Methoxo(methyl)bis(methylcyclopentadienyl)hafnium adsorbed on a-Si₃N₄ with 4.3 F/nm² and 4.3 NH/nm² (1.16 nm² cell, gas at 10 Pa) was studied in transition-state theory on ωB97M-V//r2SCAN+rVV10 (remark: not checked against measurements; one patch of a glass that a learned potential made; the slab has a lower form), where its log10 θ_eq of the intact molecule at 250 °C, neglecting reactions equals -5.0.
Within r2SCAN+rVV10, the reaction Ru(dmpd)* + H2 → RuH(dmpd)* + H* (with that H on an atom that held the fragment) on amorphous WO3 with 4.1 OH per nm² (a model of tungsten's native oxide), carrying the product of O-H* + Ru(dmpd)2 → O-Ru(dmpd)* + Hdmpd (1.46 nm² cell) (remark: an unconfirmed saddle; one patch of a glass that a learned potential made; the precursor's own reaction is doubtful) is found to have a Bader partial charge on the reacting O atom in the transition-state structure of -1.13 e and a Bader partial charge on the reacting Ru atom in the transition-state structure of 0.86 e.
The reaction Ru(tmm)(CO)3 → Ru(tmm)(CO)2* + CO* (Ru(tmm)(CO)3 = tricarbonyl(trimethylenemethane)ruthenium) at a full inhibitor layer of benzotriazole (bound by benzotriazole → C6H4N3* + ½ H2; 4.7 per nm²) on clean (111) facet of Cu (1.48 nm² cell, gas at 10 Pa) was studied in transition-state theory on rev-vdW-DF2//r2SCAN+rVV10 (remark: not checked against measurements; a surface atom is drawn up, over an unknown barrier; from a constrained structure, not a true saddle; with estimated vibrations), where its log10 k_fwd (k_fwd in s⁻¹, adsorbed reactant) at 250 °C equals -15.5 and its log10 of the reaction probability at 250 °C equals -30.7.
The reaction MoO2Cl2 → MoO2Cl* + Cl* at a full inhibitor layer of (dimethylamino)trimethylsilane (bound by SiMe3(NMe2) → SiC5H14N* + ½ H2; 2.2 per nm²), less one molecule per cell, on clean (101̄0) facet of Ru (0.92 nm² cell, gas at 10 Pa) was studied in transition-state theory on rev-vdW-DF2//r2SCAN+rVV10 (remark: not checked against measurements; its electronic state is in doubt; r2SCAN+rVV10's magnetism here may be an artefact; with estimated vibrations), where its log10 k_r (reverse reaction, k_r in s⁻¹) at 400 °C equals 9.6 and its log10(r_fwd / s⁻¹) per site at 400 °C, reverse reaction neglected equals 4.2.
Within transition-state theory on rev-vdW-DF2//r2SCAN+rVV10, the reaction Ru(tmm)(CO)3 → Ru(tmm)(CO)2* + CO (Ru(tmm)(CO)3 = tricarbonyl(trimethylenemethane)ruthenium) on H-terminated Si(110) (one H per top-layer Si atom) (1.25 nm² cell, gas at 10 Pa) (remark: not checked against measurements) is found to have a log10 k_des (k_des in s⁻¹) for the gaseous product at 250 °C of 13.0.
Within transition-state theory on r2SCAN+rVV10, the reaction Mo(CO)6 → Mo(CO)5* + CO at a full inhibitor layer of (dimethylamino)dimethyl(octyl)silane (bound by SiMe2(nOct)(NMe2) + H* → SiC10H23* + C2H7N; 2.8 per nm²), less one molecule per cell, on amorphous SiO₂ with 4.1 OH per 100 Å² of surface (1.45 nm² cell, gas at 10 Pa) (remark: not checked against measurements; one patch of a glass that a learned potential made; the reference layer relaxed to a lower form; the slab has a lower form; with estimated vibrations) is found to have an E_a(from adsorbed state, 250 °C) in the Arrhenius rate law of 1.48 eV, a log₁₀ of the Arrhenius prefactor for the surface reaction starting from the adsorbed state, in s⁻¹, at 250 °C of 11.9, a log10 k_fwd (k_fwd in s⁻¹, adsorbed reactant) at 250 °C of -2.4, a log10 k_r (reverse reaction, k_r in s⁻¹) at 250 °C of 5.7, an E_A (Arrhenius) for volatile product desorption at 250 °C of 0.07 eV and a log10 of the product desorption prefactor in s⁻¹ (250 °C) of 13.5.
The reaction O-H* + HfCp(NMe2)3 → O-Hf(NMe2)3* + CpH (HfCp(NMe2)3 = (cyclopentadienyl)tris(dimethylamido)hafnium) on hydroxyl-covered hexagonal La₂O₃(0001) (OH coverage 10.0 nm⁻²) (1.20 nm² cell, gas at 10 Pa) was studied in transition-state theory on rev-vdW-DF2//r2SCAN+rVV10 (remark: this method missed its lab check on sticking probabilities; a lower path may exist; includes a rearrangement of the surface; other bonds change too; the slab has a lower form; the surface has many forms, and lower ones may exist; with estimated vibrations), where its log10(net TOF / s⁻¹) at 150 °C, without competing reactions equals -1.5, its log10(net TOF / s⁻¹) at 250 °C, without competing reactions equals -2.3, its log10(net TOF / s⁻¹) at 350 °C, without competing reactions equals -2.8 and its log10(net TOF / s⁻¹) at 450 °C, without competing reactions equals -3.2.
H2 adsorbed on amorphous Ta2O5 with 4.7 OH per nm², carrying the product of O-H* + Ru(dmpd)2 → O-Ru(dmpd)* + Hdmpd (1.27 nm² cell) was studied in transition-state theory on r2SCAN+rVV10 (remark: not checked against measurements; one patch of a glass that a learned potential made; the precursor's own reaction is doubtful; the reference surface relaxed to a lower form; the slab has a lower form), where its Arrhenius activation energy E_a,des for desorption of the intact molecule, T = 250 °C equals 0.34 eV, its log10 of the prefactor of molecular desorption in s⁻¹ at 250 °C equals 15.6, its log10[k_des,mol (s⁻¹)] at 150 °C equals 11.6, its log10[k_des,mol (s⁻¹)] at 250 °C equals 12.3 and its log10[k_des,mol (s⁻¹)] at 350 °C equals 12.9.
Within optB88-vdW//r2SCAN+rVV10, the reaction Ru(tmm)(CO)3 → Ru(CO)3* + tmm* (Ru(tmm)(CO)3 = tricarbonyl(trimethylenemethane)ruthenium) on molybdenum (110) surface with an ordered (2×1) oxygen adlayer in three-fold hollows at half-monolayer coverage (1.12 nm² cell) (remark: r2SCAN+rVV10 missed its lab check on barriers; crowded by its periodic images) is found to have a ΔE_TS (vs. separated reactants) of -0.25 eV and a largest on-path barrier, referenced to a local minimum along the path of 0.81 eV.
Within transition-state theory on r2SCAN+rVV10, the reaction [C4H9S]* + Zr(NMe2)4 → NMe2* + [C4H9S]Zr(NMe2)3 (Zr(NMe2)4 = tetrakis(dimethylamido)zirconium) at a full inhibitor layer of butanethiol (bound by BuSH + OH* → C4H9S* + H2O; 3.0 per nm²) on hydroxylated monoclinic ZrO2(-111), with 4.5 bridging OH per nm² (1.33 nm² cell, gas at 10 Pa) (remark: not checked against measurements; no saddle was found; the adsorbed product is only the whole precursor, with a bridging ligand; the products lie above the transition state; with estimated vibrations) is found to have a log10(net TOF / s⁻¹) at 150 °C, without competing reactions of -4.8, a log10(net TOF / s⁻¹) at 250 °C, without competing reactions of -3.2 and a log10(net TOF / s⁻¹) at 350 °C, without competing reactions of -2.1.
The reaction O-H* + Hf(NMe2)4 → O-Hf(NMe2)3* + HNMe2 (Hf(NMe2)4 = tetrakis(dimethylamido)hafnium) at a full inhibitor layer of benzoic acid (bound by PhCOOH + OH* → C7H5O2* + H2O; 5.0 per nm²), less one molecule per cell, on amorphous HfO₂ with 6.7 OH per 100 Å² of surface (1.19 nm² cell) was studied in rev-vdW-DF2//r2SCAN+rVV10 (remark: not checked against measurements; a surface atom is drawn up, over an unknown barrier; one patch of a glass that a learned potential made; the inhibitors move aside, over an unknown barrier), where its ΔE, separated reactants → adsorbed products equals 1.47 eV.
Within rev-vdW-DF2//r2SCAN+rVV10, the reaction Ru(C5H5)* + H2 → RuH(C5H5)* + H* (with that H on an atom that held the fragment) on amorphous Al2O3 with 7.2 OH per nm², carrying the product of O-H* + RuCp2 → O-Ru(C5H5)* + CpH (1.11 nm² cell) (remark: not checked against measurements; a bond of the adsorbed molecule is much longer than in the gas; one patch of a glass that a learned potential made; the slab has a lower form) is found to have an activation barrier from the adsorbed state of 1.00 eV.